compound	space group	system	functional	surface energy γ [J/m²]
Ca₄Ga₆O₁₂(O₂)	Fmm2	(100) surface plane	DFT (r2SCAN)	1.4